Crystal, Case, Method, Remark, Result
V_O in amorphous In-Ga-Zn-O (In:Ga:Zn = 4:2:3 at. ratio), 168-atom sample no. 1, HISS, a learned potential made the glass; not checked against measurements; corrected for the glass's own relaxation, "(+2/0) charge transition level below the conduction band minimum, between the most stable site of each charge state -0.24 eV"
gaseous PF4, name: phosphorus tetrafluoride, binary-encounter-Bethe (BEB) theory on Hartree-Fock orbitals with an ωB97M-V threshold, not checked against measurements, total electron-impact ionization cross section at 100 eV 5.90 Å²; total electron-impact ionization cross section at 200 eV 5.58 Å²; total electron-impact ionization cross section at 500 eV 3.77 Å²; total electron-impact ionization cross section at 1000 eV 2.42 Å²
clean TiN(100), "reaction MoCl5 → MoCl4* + Cl* at a full inhibitor layer of hexafluoroacetylacetone (enol) (bound by Hhfac → C5HO2F6* + ½ H2; 2.8 per nm²), 1.78 nm² cell", optB88-vdW//r2SCAN+rVV10, "not checked against measurements; an unconfirmed saddle; the adsorbed precursor is ionized, so this holds only at about one per cell", activation barrier from the adsorbed state 1.26 eV
gaseous SO2F, name: fluorodioxosulfur, ωB97X-D3(BJ), -, zero-point vibrational energy 0.292 eV